Compound & Case & Functional & Remark & Result \\
\hline
Si-Si bond scission by OH⁻(aq) across the Si(OH)-Si dimer of the H-passivated Si9 cage cut from Si(100) to model silicon & 3 additional explicit water molecules, 1 M etchant, direct pathway without adduct formation & ωB97M-V/SMD//B3LYP-D4 & this method missed its lab check & electronic energy of the reactant complex relative to the separated reactants -83.3 kJ/mol; electronic energy of the first transition state relative to the separated reactants (Si-O forms and Si-Si breaks) -17.3 kJ/mol; electronic energy of the intermediate relative to the separated reactants (with the bond broken and a new group on the center) -104.9 kJ/mol; electronic energy of the second transition state relative to the separated reactants (H transfer) -72.3 kJ/mol; electronic energy of the product complex relative to the separated reactants -159.9 kJ/mol \\
amorphous InGaZnO4 of low density (5.53 g/cm³) & O atom (bonded to 2 In and 1 Zn; to 3 In and 1 Zn without the defect; 3.60 Å from the defect) at interstitial H (charge -1; as a hydroxyl; nearest metals Zn at 2.3 Å, In at 2.6 Å, Zn at 2.9 Å, In at 2.9 Å and Ga at 2.9 Å) & LAK on r²SCAN geometries & such values missed their lab check; a learned potential made the glass; metals trap two of the electrons, and in HSE06 such forms are almost never as stable as charge +1 & quadrupole coupling C_Q of ¹⁷O 3.90 MHz \\
the gas-phase dissociative ionization e⁻ + FeCpEt(CO) → FeCpEt⁺ + CO + 2 e⁻ & - & r²SCAN-D4//ωB97X-D3(BJ) & not checked against measurements; a ground state's spin is unsure; a structure keeps a stray imaginary mode & thermochemical threshold energy at 0 K 8.61 eV \\
bare Co(0001) & reaction [C2H5O]* + HfCl4 → Cl* + [C2H5O]HfCl3 at a full inhibitor layer of ethanol (bound by EtOH → C2H5O* + ½ H2; 5.4 per nm²), 1.47 nm² cell, gas at 10 Pa & transition-state theory on rev-vdW-DF2//r²SCAN+rVV10 & not checked against measurements; a lower path may exist; from a constrained structure, not a true saddle; the top may be a constrained point on the way into the layer; with estimated vibrations & log10 of the net rate per site in s⁻¹, ignoring competing reactions (150 °C) -8.2; log10 of the net rate per site in s⁻¹, ignoring competing reactions (250 °C) -6.5; log10 of the net rate per site in s⁻¹, ignoring competing reactions (350 °C) -5.3 \\